Crystal; Space group; System; Method; Remark; Result
wurtzite AlN; P63mc; Zr on Al's site next to a vacancy of N, charge -1, spin 1/2, about Cs symmetry, nucleus: N with 4 Al at 1.87 to 1.95 Å, 3.52 Å from the atom with the most spin, mean of 2 alike; HSE06 hybrid DFT; the sign means little, as η is near 1; "quadrupole coupling eQVzz/h of ¹⁴N 0.25 MHz; field-gradient asymmetry η 0.92"
wurtzite GaN; -; defect pair of a gallium monovacancy and sulfur replacing nitrogen (V_{Ga}–S_{N}), charge +1, spin 3/2, about C3v symmetry, nucleus: N with 4 Ga at 1.94 to 1.96 Å, 2.98 Å from the atom with the most spin, mean of 6 alike; r2SCAN on HSE06 geometries; the ground state is unsure; "quadrupole coupling eQVzz/h of ¹⁴N -0.07 MHz; net spin on the atom (in its Voronoi cell) 0.041 electrons"